DFT results

## tetragonal KNbO3(001) thin film (space group P4mm) with silver (001) top and bottom electrodes shorted together, 16 cation planes thick, ending in NbO2 below and KO above, fcc Ag strained to fit the film, abrupt single-domain model, polarized toward the top interface
r2SCAN+rVV10 results
remark: the same calculation in HSE06 missed its lab check; sensitive to the k-mesh; carriers spilled into the film in r2SCAN+rVV10, so barriers and fields reflect a pinned band edge, not the interface
electron barrier (interface that the polarization points away from): -0.60 eV
electron barrier (interface that the polarization points toward): 0.67 eV
hole barrier (interface that the polarization points away from): 2.59 eV
hole barrier (interface that the polarization points toward): 1.32 eV

## rutile SnO2 (space group P42/mnm), Fe on Sn's site, charge +1, 3 unpaired electrons, no free-carrier scattering, averaged over directions
r2SCAN + T-matrix and Boltzmann transport results
remark: this method missed its lab check on dopants that give free carriers; the defect's scattering is probably a little low; leaves out scattering by the defect's spin or reorientation; the change in the bonds probably reaches beyond the atoms calculated
threshold defect concentration (lowering the lattice thermal conductivity at 300 K by 10%): 4.1e+19 cm⁻³
threshold defect concentration (lowering the lattice thermal conductivity at 300 K by 50%): 6.5e+20 cm⁻³

## aluminum nitride, point defect Ni_Al, in its lowest form at each charge
DD-r2SCAN results
remark: not checked against measurements
relaxation volume (charge 0): 1.3 Å³
slope of the formation energy with tensile biaxial strain in the (001) plane (charge 0): -23 meV/%
slope of the formation energy with tensile strain under uniaxial stress along [100] (charge 0): -8 meV/%

## reaction AlH(CH3CH(CH3)O)* → Al(CH3CH(CH3)O)* + H* on Al-terminated Al3Ti(110)
RPBE//rev-vdW-DF2 results
remark: this method puts whole depositions too far uphill
reaction energy (each species adsorbed separately): 0.44 eV

## interstitial hydrogen near the interface between amorphous HfO2 and the underlying amorphous In3GaZn2O8, 3.0 Å into the amorphous In3GaZn2O8 from interface 1, bonded to 1 O at charge +1, bonded to 1 Hf + 1 Zn at charge -1
r²SCAN results
remark: one site in one model; one charge is only metastable; the same calculation in HSE06 missed its lab check
transition level above valence band of amorphous In3GaZn2O8 (+1/0): 4.18 eV

## short-circuited metal-insulator-metal stack of hexagonal wurtzite AlN(0001) with NiO2-terminated LaNiO3(001) on both sides, 8 cation planes thick, cubic perovskite LaNiO3 strained to fit the film, single domain
r2SCAN+rVV10 results
remark: not checked against measurements; an electrode reconstructed; an interface reacted; sensitive to spin
electric displacement field in the film's middle: 135.7 μC/cm²

## 3C-silicon carbide, point defect K_C, charge +3
GGA-PBEsol results
remark: from a small supercell, whose images affect the defect strongly
on-site force constant of K (in any direction): 5.6 eV/Å²

## bcc Mo(110) / L12 Al3Lu(111) junction, listed from the bottom up, matched at 18:4 surface cells, strained by up to 2.3%, close-packed rows parallel
r2SCAN + Landauer transport results
remark: this method missed its lab check on sharp joins of pure metals; an idealized interface
specific resistance: 1.63 fΩ m²
mean electron reflection probability (incident from the lower Mo): 71.7 %
mean electron reflection probability (incident from the upper Al3Lu): 38.3 %
Landauer conductance per area: 0.3366 ×10¹⁵ S/m²

## the second intermediate in the aqueous cleavage of the Si-N bond of SiF2-NH in the ring SiF2NH(SiH2NH)2 (a cluster model of silicon nitride) by HF with H3O⁺, 3 further explicit waters, etchant at 1 mol/L, its parts already together, associative path; at this point: adduct
B3LYP-D4/C-PCM results
Si-N distance (bond to the leaving group): 1.991 Å

## the gas-phase ion-pair formation e⁻ + InMe(tBu) → In(tBu)⁺ + CH3⁻ + e⁻
CCSD(T)//ωB97X-D3(BJ) results
remark: not checked against measurements
thermochemical threshold energy at 0 K: 7.58 eV

## the gas-phase reaction CH2ICHO → CH2CO + HI
transition-state theory on ωB97M(2)//ωB97M-V with Lindemann falloff results
remark: the same calculation in ωB97M-V missed its lab check on main-group rates
log10 of the rate constant in s⁻¹ (300 °C, in 100 Pa of N2): -7.7

## In-Ga-Zn oxide (amorphous, 3:2:1 metal atomic ratio), In atom (bonded to 5 O; 3.75 Å from the defect) at interstitial H (charge -1; as a hydroxyl; nearest metals In at 2.6 Å, In at 2.7 Å, In at 2.9 Å, In at 2.9 Å and Ga at 3.2 Å)
r²SCAN results
remark: such values missed their lab check, which had only other elements; a learned potential made the glass; it may ionize in a larger cell; metals trap two of the electrons, and in HSE06 such forms are almost never as stable as charge +1
quadrupole coupling C_Q of ¹¹⁵In: -344 MHz
field-gradient asymmetry η: 0.50

## low-density amorphous InGaZnO4 (5.53 g/cm³), Ga atom (bonded to 4 O; 3.76 Å from the defect) at an O vacancy holding one H (charge +1; as H on metal; the missing O was bonded to 2 In and 1 Zn; nearest metals In at 2.1 Å, In at 2.1 Å, Zn at 2.7 Å, Zn at 3.6 Å and Zn at 3.6 Å)
LAK on r2SCAN geometries results
remark: such values missed their lab check; a learned potential made the glass
quadrupole coupling C_Q of ⁷¹Ga: 19.3 MHz

## coincidence interface of Al-terminated θ-CuAl2(001) with Ti(0001), matched at 3:15 surface cells, rotated by 15°, Ti strained by 0.1% and -3.6%
r²SCAN results
remark: this method missed its lab check; an idealized interface; the partner is strained, as a thick film wouldn't be; the partner has distorted; the interface was relaxed in a higher electronic state; its electronic or magnetic state is unsure
work of separation (each face keeping its interfacial atoms): 3.29 J/m²

## SrVO3/t-PbTiO3 (P4mm)/SrVO3 (001) junction with VO2-terminated electrodes at zero bias (short circuit), 17 cation planes thick, ending in PbO, cubic perovskite SrVO3 strained to fit the film, abrupt single-domain model
LDA on r2SCAN+rVV10 geometries results
remark: the same calculation in r2SCAN+rVV10 missed its lab check; carriers spilled into the film in r2SCAN+rVV10, so barriers and fields reflect a pinned band edge, not the interface; includes any change in the interface's bonding
change in the electron barrier on polarization switching (pointing away from the electrode minus toward it): 0.94 eV

## gaseous GeCl2(OiPr), name: dichloro(isopropoxo)germanium
ωB97M-V//ωB97X-D3(BJ) results
Cl 3p share of the extra electron's orbital in the relaxed anion: 36 %
Ge 4s share of the extra electron's orbital in the relaxed anion: 28 %
Ge 4p share of the extra electron's orbital in the relaxed anion: 26 %
O 2p share of the extra electron's orbital in the relaxed anion: 5 %
root-mean-square radius of the extra electron's orbital in the relaxed anion: 2.1 Å